Calculated properties

Compound; Symmetry; Case; Functional; Remark; Result
Heusler InAg2Li; -; r2SCAN-optimized geometry; r2SCAN; -; "Sharvin conductance per unit area through the (001) plane 0.801 ×10¹⁵ S/m²; Sharvin conductance per unit area through the (110) plane 0.771 ×10¹⁵ S/m²; Sharvin conductance per unit area through the (111) plane 0.798 ×10¹⁵ S/m²"
MgZn2-type Mg2Ba; -; r2SCAN-optimized geometry; PBEsol; -; "Sharvin conductance per unit area through the (0001) plane 0.199 ×10¹⁵ S/m²; Sharvin conductance per unit area through the (10-10) plane 0.369 ×10¹⁵ S/m²; Sharvin conductance per unit area through the (11-20) plane 0.377 ×10¹⁵ S/m²; Sharvin conductance per unit area through the (10-11) plane 0.343 ×10¹⁵ S/m²"
ZrP2; Pnma; r2SCAN structure, axes b < a < c; r2SCAN with spin–orbit coupling; -; "Sharvin conductance per unit area through the (001) plane 0.0871 ×10¹⁵ S/m²; Sharvin conductance per unit area through the (100) plane 0.171 ×10¹⁵ S/m²; Sharvin conductance per unit area through the (010) plane 0.140 ×10¹⁵ S/m²; Sharvin conductance per unit area through the (110) plane 0.151 ×10¹⁵ S/m²; Sharvin conductance per unit area through the (101) plane 0.151 ×10¹⁵ S/m²; Sharvin conductance per unit area through the (011) plane 0.137 ×10¹⁵ S/m²"
Pb3RuLa5; P6_3/mcm; r2SCAN-optimized geometry; r2SCAN with spin–orbit coupling; -; "Sharvin conductance per unit area through the (0001) plane 0.237 ×10¹⁵ S/m²; Sharvin conductance per unit area through the (10-10) plane 0.107 ×10¹⁵ S/m²; Sharvin conductance per unit area through the (11-20) plane 0.109 ×10¹⁵ S/m²; Sharvin conductance per unit area through the (10-11) plane 0.192 ×10¹⁵ S/m²"
nickel monosilicide (NiSi); Pmmn; r2SCAN-relaxed structure, a < b < c; PBEsol; -; "Sharvin conductance per unit area through the (001) plane 0.621 ×10¹⁵ S/m²; Sharvin conductance per unit area through the (100) plane 0.531 ×10¹⁵ S/m²; Sharvin conductance per unit area through the (010) plane 0.506 ×10¹⁵ S/m²; Sharvin conductance per unit area through the (110) plane 0.522 ×10¹⁵ S/m²; Sharvin conductance per unit area through the (101) plane 0.595 ×10¹⁵ S/m²; Sharvin conductance per unit area through the (011) plane 0.573 ×10¹⁵ S/m²"
IrNb; Pmma; -; PBEsol; "not checked against measurements; the lattice has imaginary phonons at 295 K in one or more functionals"; "Sharvin conductance per unit area through the (111) plane 1.02 ×10¹⁵ S/m²; orientation-averaged ballistic conductance per unit area 0.926 ×10¹⁵ S/m²"
aluminium (Al); Fm-3m; -; TASK; not checked against measurements; "Sharvin conductance per unit area through the (001) plane 1.30 ×10¹⁵ S/m²; Sharvin conductance per unit area through the (110) plane 1.19 ×10¹⁵ S/m²; Sharvin conductance per unit area through the (111) plane 1.23 ×10¹⁵ S/m²; orientation-averaged ballistic conductance per unit area 1.24 ×10¹⁵ S/m²"
Ga2NiSc; Cmcm; after r2SCAN structural relaxation, unit cell with a < c < b; HSE06; -; "Sharvin conductance per unit area through the (001) plane 0.410 ×10¹⁵ S/m²; Sharvin conductance per unit area through the (100) plane 0.580 ×10¹⁵ S/m²; Sharvin conductance per unit area through the (010) plane 0.411 ×10¹⁵ S/m²; Sharvin conductance per unit area through the (110) plane 0.565 ×10¹⁵ S/m²; Sharvin conductance per unit area through the (101) plane 0.549 ×10¹⁵ S/m²; Sharvin conductance per unit area through the (011) plane 0.453 ×10¹⁵ S/m²"
Cu4Pd; P4_2/m; r2SCAN-optimized geometry; HSE06; -; "Sharvin conductance per unit area through the (001) plane 0.816 ×10¹⁵ S/m²; Sharvin conductance per unit area through the (100) plane 0.699 ×10¹⁵ S/m²; Sharvin conductance per unit area through the (110) plane 0.705 ×10¹⁵ S/m²; Sharvin conductance per unit area through the (101) plane 0.739 ×10¹⁵ S/m²; Sharvin conductance per unit area through the (111) plane 0.712 ×10¹⁵ S/m²"
Al3Zr5C; P6_3/mcm; r2SCAN-optimized geometry; PBEsol; -; "Sharvin conductance per unit area through the (0001) plane 0.769 ×10¹⁵ S/m²; Sharvin conductance per unit area through the (10-10) plane 0.273 ×10¹⁵ S/m²; Sharvin conductance per unit area through the (11-20) plane 0.275 ×10¹⁵ S/m²; Sharvin conductance per unit area through the (10-11) plane 0.628 ×10¹⁵ S/m²"
NiYSi; Pnma; at the r2SCAN equilibrium geometry, lattice constants ordered b < a < c; LAK; -; "Sharvin conductance per unit area through the (001) plane 0.375 ×10¹⁵ S/m²; Sharvin conductance per unit area through the (100) plane 0.378 ×10¹⁵ S/m²; Sharvin conductance per unit area through the (010) plane 0.632 ×10¹⁵ S/m²; Sharvin conductance per unit area through the (110) plane 0.571 ×10¹⁵ S/m²; Sharvin conductance per unit area through the (101) plane 0.380 ×10¹⁵ S/m²; Sharvin conductance per unit area through the (011) plane 0.591 ×10¹⁵ S/m²"
Sn2Lu; Cmcm; r2SCAN-relaxed structure, c < a < b; PBEsol; -; "Sharvin conductance per unit area through the (001) plane 0.596 ×10¹⁵ S/m²; Sharvin conductance per unit area through the (100) plane 0.501 ×10¹⁵ S/m²; Sharvin conductance per unit area through the (010) plane 0.421 ×10¹⁵ S/m²; Sharvin conductance per unit area through the (110) plane 0.495 ×10¹⁵ S/m²; Sharvin conductance per unit area through the (101) plane 0.536 ×10¹⁵ S/m²; Sharvin conductance per unit area through the (011) plane 0.594 ×10¹⁵ S/m²"